Crystal; Space group; Functional; Result
Gd(SeO3)F; P-1; DFT (r2SCAN); "oxygen 2p occupation number per atom 4.9; band center ε_2p − E_VBM of occupied O states -2.49 eV; fluorine 2p occupation number per atom 5.6; band center ε_2p − E_VBM of occupied F states -3.41 eV"
Ba2AgGeSi2; Fmmm; DFT (r2SCAN); "germanium 4p occupation number per atom 3.5; occupied Ge 4p band center relative to the Fermi level -2.69 eV; silicon 3p occupation number per atom 3.4; occupied Si 3p band center relative to the Fermi level -2.72 eV"
SrV2(PO4)2·2H2O; C2/m; r2SCAN+U; "oxygen 2p occupation number per atom 5.1; band center ε_2p − E_VBM of occupied O states -5.82 eV"
CsTl2ZrBr8; P2/m; r2SCAN+rVV10; "bromine 4p occupation number per atom 5.3; occupied Br 4p band center relative to the Fermi level -2.42 eV"
Rb3TiSe3; C2/m; r2SCAN+rVV10; "rubidium 4p occupation number per atom 6.0; band center ε_4p − E_VBM of occupied Rb states -12.42 eV; titanium 3d occupation number per atom 2.8; band center ε_3d − E_VBM of occupied Ti states -2.33 eV; selenium 4p occupation number per atom 5.0; band center ε_4p − E_VBM of occupied Se states -3.03 eV"
TaNi9In2; P4/mmm; DFT (r2SCAN); "indium 5p occupation number per atom 2.5; occupied In 5p band center relative to the Fermi level -4.03 eV"
BaV2P2; I4/mmm; DFT (r2SCAN); "barium 5p occupation number per atom 6.0; occupied Ba 5p band center relative to the Fermi level -13.93 eV; vanadium 3d occupation number per atom 4.0; occupied V 3d band center relative to the Fermi level -1.86 eV; phosphorus 3p occupation number per atom 4.2; occupied P 3p band center relative to the Fermi level -3.44 eV"
C16H9NO6; Pc; r2SCAN+rVV10; "nitrogen 2p occupation number per atom 1.9; band center ε_2p − E_VBM of occupied N states -8.39 eV"
In7Sn2Bi3; P2/m; r2SCAN+rVV10; "indium 5s occupation number per atom 1.4; occupied In 5s band center relative to the Fermi level -4.59 eV; indium 5p occupation number per atom 1.7; occupied In 5p band center relative to the Fermi level -3.74 eV; tin 5s occupation number per atom 1.6; occupied Sn 5s band center relative to the Fermi level -6.68 eV"
Ag14ZnGe; Amm2; DFT (r2SCAN); "silver 4d occupation number per atom 9.9; occupied Ag 4d band center relative to the Fermi level -4.81 eV; zinc 3d occupation number per atom 10; occupied Zn 3d band center relative to the Fermi level -7.67 eV; germanium 4s occupation number per atom 1.8; occupied Ge 4s band center relative to the Fermi level -8.30 eV"
Cr3Sb(PO4)6; P1; r2SCAN+U; "phosphorus 3p occupation number per atom 1.0; band center ε_3p − E_VBM of occupied P states -5.57 eV; oxygen 2p occupation number per atom 5.0; band center ε_2p − E_VBM of occupied O states -3.34 eV"
SrYMg4; F-43m; DFT (r2SCAN); "yttrium 4d occupation number per atom 2.4; occupied Y 4d band center relative to the Fermi level -0.97 eV"